First-principles data

FHLa2S2 (#51) by M08-HX -> theoretical bandgap 5.18 eV
I6TaZr (#162) by rev-vdW-DF2 (remark: doubtful: a missing or small moment may come from starting with too little spin, or none) -> theoretical bandgap 0.00 eV
double perovskite SFMO (#87) by HSE (remark: doubtful) -> theoretical bandgap 0.00 eV [experimental value: band gap = 0 eV (tetragonal double perovskite, metallic, no gap)]
InSeCl (Pmmn) by r2SCAN50 -> theoretical bandgap 4.11 eV
C12H8AgN5O3 (C2), at 1.5 GPa by vdW-DF -> theoretical bandgap 1.63 eV
In2Sb4SnZn (#38) by GGA-PBEsol -> theoretical bandgap 0.00 eV
PbSrPBr (R3m) by SCAN -> theoretical bandgap 1.66 eV
MnCoSe2 (P-4m2) by HSE (remark: doubtful) -> theoretical bandgap 0.41 eV
CH3N3O2S (P-1), +3% uniaxial strain along [001], other dimensions held by DD-r2SCANH -> theoretical bandgap 8.36 eV
C26H12Cl4GaSe14 (#11) by HSE12s -> theoretical bandgap 0.00 eV
CoTi (#221), -3.6% uniaxial strain parallel to [111] by GW (G0W0 from PBEsol) -> theoretical bandgap 0.00 eV [experimental value: unstrained CoTi (Pm-3m): band gap = 0 eV (a metal, no gap)]
C6H4Br2O2Se (#7), at p = 0.5 GPa by DD-r2SCANH -> theoretical bandgap 5.23 eV